DFT results

Calculations on BiRuTa in F-43m, cubic (with the lattice vectors of TaRuSb) with hybrid DFT (HSE06) yield a theoretical Eg (direct) of 2.029 eV.
With HSE12, we obtain for ScK3Cl6 in R-3, rhombohedral (uniaxial strain ∥ [0001]: +1.6%) a theoretical Eg (direct) of 6.409 eV, an energy difference ΔE with respect to the unstrained lattice of 0.447 meV per atom and a σ_uniaxial (tensile > 0) of 0.292 GPa.
With hybrid DFT (HSE06), we obtain for LaGeNO2 in Imma, orthorhombic a theoretical Eg (direct) of 2.242 eV and a hole conductivity effective mass (directional harmonic mean) of 0.804 mₑ.
Calculations on BiMoN3 in Cmcm (-3% biaxial strain in the (001) plane, other dimensions held) with hybrid DFT (HSE06) yield a theoretical Eg (direct) of 1.935 eV, an energy difference ΔE with respect to the unstrained lattice of 22.42 meV per atom and a ⟨σ∥⟩ (tension positive) of -9.380 GPa.
Experiment gives unstrained AlP (zincblende, F-43m) a smallest direct gap of 3.63 eV (4 K, optical). Calculations on cubic aluminum phosphide (-2.4% biaxial strain parallel to (111), zero out-of-plane strain) with r²SCANh yield a theoretical Eg (direct) of 4.556 eV.
With mTASK, we obtain for Cd5Se2Te3 in R3m a theoretical Eg (direct) of 1.584 eV.
With DFT (PBEsol), we obtain for TlCs2Cl5 in I4mm, tetragonal a theoretical Eg (direct) of 2.367 eV.
With r²SCAN+D4, we obtain for IBrCl2 in P-1, triclinic (pressure: 4 GPa) a theoretical Eg (direct) of 1.487 eV.
Experimentally, BeO (P63mc) has a band gap of 10.6 eV. Calculations on β-beryllium oxide with hybrid DFT (HSE06) yield a theoretical Eg (direct) of 9.179 eV.
Calculations on TaS2IBr in P-1, triclinic with HSE06+D3 yield a theoretical Eg (direct) of 2.420 eV.
With hybrid DFT (HSE06), we obtain for Ga5InP5Sb in P3m1, trigonal a theoretical Eg (direct) of 0.447 eV and a hole conductivity effective mass (directional harmonic mean) of 0.214 mₑ.
With r²SCANh, we obtain for B2Al4P5As in P3m1 (+1.5% biaxial strain in the (0001) plane, other dimensions held) a theoretical Eg (direct) of 1.460 eV, an energy difference ΔE with respect to the unstrained lattice of 5.377 meV per atom and a ⟨σ∥⟩ (tension positive) of 3.241 GPa.